{"formula": "Br2HgV", "sg": "No. 13", "xc": "r2SCAN+U+rVV10 shifted to the HSE06 gap", "refractive index n (λ → ∞)": 2.25, "ε∞": 5.07, "refractive index at 589 nm": 2.42, "long-wavelength Δn": 0.182, "birefringence at 589 nm": 0.297, "Abbe number": 8.1}
{"formula": "Fr2S3Zn2", "sg": "No. 12", "xc": "r2SCAN+rVV10 shifted to the HSE06 gap", "refractive index n (λ → ∞)": 2.17, "ε∞": 4.70, "refractive index at 589 nm": 2.26, "long-wavelength Δn": 0.064, "birefringence at 589 nm": 0.081, "Abbe number": 15}
{"formula": "Fe3Na3O16P4", "sg": "No. 15", "xc": "r2SCAN+U shifted to the HSE06 gap", "refractive index n (λ → ∞)": 1.70, "ε∞": 2.88, "refractive index at 589 nm": 1.74, "long-wavelength Δn": 0.041, "birefringence at 589 nm": 0.047, "Abbe number": 21}
{"formula": "Ba2Cu2HfS5", "sg": "No. 12", "xc": "r2SCAN shifted to the HSE06 gap", "refractive index n (λ → ∞)": 2.62, "ε∞": 6.88, "refractive index at 589 nm": 2.77, "long-wavelength Δn": 0.203, "birefringence at 589 nm": 0.273, "energy at which direct absorption first reaches 1 per micrometre [eV]": 1.37}
{"formula": "BiPd2SbSc2", "sg": "No. 6", "xc": "r2SCAN shifted to the HSE06 gap with spin–orbit coupling", "refractive index n (λ → ∞)": 4.25, "ε∞": 18.1, "refractive index at 589 nm": 4.43, "long-wavelength Δn": 0.007, "birefringence at 589 nm": 0.062, "energy at which direct absorption first reaches 1 per micrometre [eV]": 0.95}
{"formula": "4H-AlN", "xc": "r2SCAN shifted to the HSE06 gap", "refractive index n (λ → ∞)": 2.00, "ε∞": 4.01, "refractive index at 589 nm": 2.04, "long-wavelength Δn": 0.020, "birefringence at 589 nm": 0.022, "Abbe number": 43, "experimental value": "AlN (wurtzite, P63mc): refractive index = 2.15 (300 K, infrared); AlN (zinc blende, F-43m): electronic permittivity = 4.2"}
{"formula": "Cl3Ga", "sg": "No. 12", "xc": "r2SCAN+rVV10 shifted to the HSE06 gap", "refractive index n (λ → ∞)": 1.70, "ε∞": 2.88, "refractive index at 589 nm": 1.72, "long-wavelength Δn": 0.074, "birefringence at 589 nm": 0.079, "Abbe number": 40}
{"formula": "C4H12Cl4S2Zr", "sg": "No. 9", "xc": "r2SCAN+rVV10 shifted to the HSE06 gap", "refractive index n (λ → ∞)": 1.74, "ε∞": 3.04, "refractive index at 589 nm": 1.78, "long-wavelength Δn": 0.066, "birefringence at 589 nm": 0.073, "Abbe number": 29}